DFT results

Within r2SCAN+rVV10, CsMgBr3 in P63/mmc, hexagonal is found to have a density of 4.14 g/cm³, an energy above competing phases of -39 meV/atom and a cohesive energy of 3.32 eV/atom.
Within r2SCAN, LaNi4Pt in F-43m, cubic is found to have a formation energy of -0.22 eV/atom.
GdAsTe in Pnma, orthorhombic was studied in r2SCAN, where its largest atomic moment equals 7.05 μB, its magnetisation equals 0.00 T and its lead of parallel spins over the best other order equals -6 meV per magnetic atom.
Ga4SnSb2Se in I-4, tetragonal was studied in r2SCAN, where its density equals 5.35 g/cm³, its energy above competing phases equals 56 meV/atom and its cohesive energy equals 3.01 eV/atom.
Gd2Os in Pnma was studied in r2SCAN, where its density equals 11.48 g/cm³, its energy above competing phases equals 65 meV/atom, its cohesive energy equals 5.52 eV/atom and its states at Fermi level equals 0.71 per eV per atom.
The (130) surface of Hg8Cd7TiO16 in C2/m was studied in r2SCAN, where its surface energy equals 0.55 J/m2.
Within r2SCAN, the LaNi2Rh3(11-21) surface in P6/mmm, hexagonal (NSP calculation) is found to have a work function of 4.14 eV.
HfTa2Se6 in C2/m, monoclinic was studied in rev-vdW-DF2, where its magnetic moment equals 0.00 μB/atom.